Q: What does RPBE give for Li2ZnSi2O6 in P2 (remark: doubtful)?
A: The volume is 13.2 A^3/atom.

Task: estimate the r²SCAN result for Mg₆SiGe₂ (001) in Immm (thickness t = 13.5 Å).
Answer: ionization potential (IP) 4.03 eV

Q: What does GGA-PBEsol give for Mn₂CoNi in P4/mmm?
A: The net magnetization is 2.18 μ_B/atom.

Q: What does GGA-PBEsol give for the (001) surface of MoPt2-type VPt2 in Immm (12.6 Å film) (remark: doubtful: it includes the strain energy of another functional's geometry)?
A: The E_surf is 2.68 J/m^2.